Simulation summary

rev-vdW-DF2 gives SrHg₂Ge₂ (space group I4/mmm) (remark: without LO-TO splitting) a highest-frequency Γ mode without LO–TO splitting of 129 cm^-1.

r2SCAN+D3(BJ) gives Zr2PbAsTe2 (space group P-4m2) (remark: without LO-TO splitting) a highest-frequency Γ mode without LO–TO splitting of 204 cm^-1.

SevenNet-0 (machine-learned potential) predicts that Ba₂SrP₂O₆ (space group C2/m) (remark: without LO-TO splitting) has a highest-frequency Γ mode without LO–TO splitting of 925 cm^-1.

HSE06 gives MgPt₂In (space group I4/mmm) (remark: without LO-TO splitting) a highest-frequency Γ mode without LO–TO splitting of 286 cm^-1.

r²SCAN predicts that Ga7PSb6 (space group I-4m2) (remark: without LO-TO splitting) has a highest-frequency Γ mode without LO–TO splitting of 315 cm^-1.

PBEsol gives V4C2PS (space group P-6m2) (remark: without LO-TO splitting) a highest-frequency Γ mode without LO–TO splitting of 674 cm^-1.

LDA predicts that AuSnBi (space group F4̄3m) (remark: without LO-TO splitting) has a highest-frequency Γ mode without LO–TO splitting of 98 cm^-1.

PET-OMat-S (machine-learned potential) gives Hf₄InAl (space group P6̄m2) (remark: without LO-TO splitting) a highest-frequency Γ mode without LO–TO splitting of 267 cm^-1.